First-principles data

1. NaYBi6 in #123: LDA enthalpy of formation -0.29 eV per atom
2. K2CdH2Br2 in #123: PBE+D3(BJ) enthalpy of formation -0.88 eV per atom
3. Co2PtGe in #225: r2SCAN (remark: doubtful) enthalpy of formation 0.02 eV per atom
4. Ga2SbAs in #156: r2SCAN+rVV10 enthalpy of formation -0.26 eV per atom
5. CaPbNb2O6 in #123: SevenNet-l3i5 (machine-learned potential) enthalpy of formation -2.30 eV per atom
6. La2AgInSb4 in P-4m2: TPSS (remark: doubtful: it includes the strain energy of another functional's geometry) enthalpy of formation -0.68 eV per atom
7. Si5C4Ge in #160: PET-OMat-S (machine-learned potential) enthalpy of formation -0.02 eV per atom
8. Hf2CSi in R-3m: r2SCAN+rVV10 (remark: doubtful: it includes the strain energy of another functional's geometry) enthalpy of formation -0.82 eV per atom
9. NbMo5IrPt in #25: revPBE (remark: doubtful: it includes the strain energy of another functional's geometry) enthalpy of formation -0.15 eV per atom
10. TiAl2N3 in Pmmn: revPBE (remark: doubtful: it includes the strain energy of another functional's geometry) enthalpy of formation -1.12 eV per atom
11. P2TeSe in #166: SevenNet-0 (machine-learned potential) enthalpy of formation 0.34 eV per atom
12. HfNbCN in #160: r2SCAN enthalpy of formation -1.32 eV per atom
13. ZrSnTe4, sheet: MS2 (remark: doubtful: it includes the strain energy of another functional's geometry) enthalpy of formation -0.47 eV per atom
14. Pd2Si in #225: PBE enthalpy of formation -0.60 eV per atom [expt.: Pd2Si (P-62m): formation enthalpy = -240 kJ/mol (298 K)]
15. spinel MgIn2O4 in #227: PBE enthalpy of formation -1.88 eV per atom
16. BaPbRu2O6 in #44: SevenNet-0 (machine-learned potential) enthalpy of formation -1.36 eV per atom
17. Cs2KCrO3 in #198: PBE+U enthalpy of formation -1.70 eV per atom
18. Te3MoO12 in #123: r2SCAN enthalpy of formation -1.08 eV per atom
19. CaPI in #69: PBE enthalpy of formation -0.79 eV per atom
20. MnSbS3 in #148: vdW-DF-C09 (remark: doubtful: it includes the strain energy of another functional's geometry) enthalpy of formation -0.53 eV per atom
21. HfWTi2O8 in #6: r2SCAN enthalpy of formation -3.09 eV per atom
22. Sn4SeTe3 in #12: PBEsol enthalpy of formation -0.32 eV per atom
23. K3BiNb2O9 in #99: SevenNet-0 (machine-learned potential) enthalpy of formation -2.01 eV per atom
24. GeGa2S4 in #166: rev-vdW-DF2 enthalpy of formation -0.56 eV per atom